{"formula": "CaFePN", "sg": "P4/nmm, no. 129", "xc": "r2SCAN", "stiffness matrix element C11 [GPa]": 230, "stiffness matrix element C12 [GPa]": 102, "stiffness matrix element C13 [GPa]": 75.9, "stiffness matrix element C33 [GPa]": 253, "stiffness matrix element C44 [GPa]": 79.7, "stiffness matrix element C66 [GPa]": 100}
{"formula": "C20H24N2", "sg": "P-1", "xc": "r2SCAN+rVV10", "ΔHf [eV per atom]": -0.06}
{"formula": "La2PdPt3Ge4", "sg": "P-4m2, no. 115", "xc": "r2SCAN", "real relative permittivity (n² − k²) at 633 nm": -2.9, "imaginary permittivity ε″ at 633 nm": 12}
{"formula": "HfTa2Ga", "sg": "Cmcm, no. 63", "xc": "r2SCAN", "hafnium 5d density of states at the Fermi energy per eV per hafnium atom": 1.09, "tantalum 5d density of states at the Fermi energy per eV per tantalum atom": 0.82, "gallium 4s density of states at the Fermi energy per eV per gallium atom": 0.017, "gallium 4p density of states at the Fermi energy per eV per gallium atom": 0.25}